First-principles data

r²SCAN+U+rVV10 shifted to the HSE06 gap gives MnCa3I8 (space group R-3m) a static refractive index n(0) of 1.98, a high-frequency dielectric constant of 3.93, a n(589 nm) of 2.04, a long-wavelength refractive-index anisotropy of 0.026, an optical anisotropy Δn (589 nm) of 0.031 and an Abbe coefficient of 23.
r²SCAN+rVV10 shifted to the HSE06 gap predicts that C7H7Cl2CuN7 (space group P-1) has a static refractive index n(0) of 1.78, a high-frequency dielectric constant of 3.15, a n(589 nm) of 1.82, a long-wavelength refractive-index anisotropy of 0.260, an optical anisotropy Δn (589 nm) of 0.271 and an Abbe coefficient of 20.
r²SCAN shifted to the HSE06 gap predicts that NaCdIn2P3O12 (space group C2/c) has a static refractive index n(0) of 1.66, a high-frequency dielectric constant of 2.76, a n(589 nm) of 1.68, a long-wavelength refractive-index anisotropy of 0.029, an optical anisotropy Δn (589 nm) of 0.030 and an Abbe coefficient of 62.
r²SCAN shifted to the HSE06 gap + spin-orbit coupling gives UMgBa2S6 (space group P21/c) a static refractive index n(0) of 2.50, a high-frequency dielectric constant of 6.26, a n(589 nm) of 2.89, a long-wavelength refractive-index anisotropy of 0.015, an optical anisotropy Δn (589 nm) of 0.072 and an energy at which direct absorption first reaches 1 per micrometre of 1.96 eV.
r²SCAN shifted to the HSE06 gap gives Ce3NaS6 (space group Cmc21) a static refractive index n(0) of 3.34, a high-frequency dielectric constant of 11.2, a n(589 nm) of 3.18, a long-wavelength refractive-index anisotropy of 1.323, an optical anisotropy Δn (589 nm) of 0.360 and an energy at which direct absorption first reaches 1 per micrometre of 0.57 eV.
r²SCAN+U+rVV10 shifted to the HSE06 gap predicts that MnCdTl2Cl6 (space group R-3) has a static refractive index n(0) of 1.97, a high-frequency dielectric constant of 3.87, a n(589 nm) of 2.02, a long-wavelength refractive-index anisotropy of 0.024, an optical anisotropy Δn (589 nm) of 0.026 and an Abbe coefficient of 27.
r²SCAN shifted to the HSE06 gap predicts that Zn2CaRb2O4 (space group C2/m) has a static refractive index n(0) of 1.80, a high-frequency dielectric constant of 3.23, a n(589 nm) of 1.84, a long-wavelength refractive-index anisotropy of 0.050, an optical anisotropy Δn (589 nm) of 0.054 and an Abbe coefficient of 27.
r²SCAN+U shifted to the HSE06 gap predicts that UTlK2Cl8 (space group P2/m) has a static refractive index n(0) of 1.76, a high-frequency dielectric constant of 3.08, a n(589 nm) of 1.78, a long-wavelength refractive-index anisotropy of 0.106, an optical anisotropy Δn (589 nm) of 0.030 and an energy at which direct absorption first reaches 1 per micrometre of 1.38 eV.